Calculated properties

| Crystal | Case | Theory | Remark | Size of the quadrupole coupling C_Q of ²H (mean over 24 sites) [MHz] | Size of the quadrupole coupling C_Q of ²H (lowest of 24 sites) [MHz] | Size of the quadrupole coupling C_Q of ²H (highest of 24 sites) [MHz] | Scatter (1σ) of the size of the quadrupole coupling C_Q of ²H (over 24 sites) [MHz] | Size of the quadrupole coupling C_Q of ²H (mean over the 4 sites where it's bonded to 1 Ga) [MHz] | Size of the quadrupole coupling C_Q of ²H (mean over the 4 sites where it's bonded to 1 Ga and 1 Zn) [MHz] |
|---|---|---|---|---|---|---|---|---|---|
| melt-quenched amorphous InGaZnO4 (quench rate 270 K/ps) | H on metal at an O vacancy holding one H (charge +1) | HSE06 on r2SCAN geometries | such values missed their lab check, which had only other elements; a learned potential made the glass; some sites include a lasting rearrangement of the glass | 0.063 | 0.031 | 0.090 | 0.015 | 0.077 | 0.071 |